Calculated properties

Task: estimate the r2SCAN+rVV10 result for a free-standing (101) slab of polar orthorhombic (Pca21) ZrO2 with 8 cation layers (1 by 2 cell, polar axis c, positive face gains 1 F⁻ and negative face has as many O swapped out for F per 74 Å² cell) (remark: the same calculation in HSE06 missed its lab check; the k-mesh can miss a band edge).
Answer: ionisation energy (from the bulk band edge, polarization's positive face) 7.39 eV and ionisation energy (from the bulk band edge, polarization's negative face) 7.51 eV

Q: What does one-shot HSE06 on r2SCAN+rVV10 orbitals and geometries give for a free-standing (112) film of 8 cation layers cut from tetragonal (P42/nmc) HfO2 (indexed on a 3.6 × 3.6 × 5.2 Å cell, with 3 × (O replaced by NH) on each face per 36 Å² cell) (remark: this method missed its lab check; sensitive to the arrangement of H; the k-mesh can miss a band edge)?
A: The ionisation energy (from the bulk band edge, mean of both faces) is 6.22 eV.

Q: What does one-shot HSE06 on r2SCAN+rVV10 orbitals and geometries give for a free-standing (010) film of 9 cation layers cut from β (C2/m) Ga2O3 (indexed on a 12.2 × 3.0 × 5.8 Å cell, bare) (remark: this method missed its lab check; the k-mesh can miss a band edge)?
A: The ionisation energy (from the bulk band edge, mean of both faces) is 8.53 eV.

Q: What does one-shot HSE06 on r2SCAN+rVV10 orbitals and geometries give for a vacuum-separated Hf0.5Zr0.5O2 (001) slab containing 6 cation planes and constructed from the tetragonal structure (space group P42/nmc) (1 NH3 adsorbed on each side of the slab per 26 Å² cell, Hf and Zr on alternating planes, indexed to a 3.6 × 3.6 × 5.2 Å bulk cell) (remark: not checked against measurements; the film left that phase as it relaxed, and what it became depends on the search; sensitive to the arrangement of H; the k-mesh can miss a band edge)?
A: The ionisation energy (mean of both faces) is 6.09 eV, the electron affinity (mean of both faces) is 0.33 eV and the calculated band gap (counting any surface states) is 5.76 eV.

Q: What does one-shot HSE06 on r2SCAN+rVV10 orbitals and geometries give for a free-standing (100) film of 6 cation layers cut from rutile (P42/mnm) SnO2 (2×1 cell, with 1 × (O replaced by 2 F) on each face per 30 Å² cell) (remark: this method missed its lab check; the k-mesh can miss a band edge)?
A: The ionisation energy (from the bulk band edge, mean of both faces) is 9.97 eV.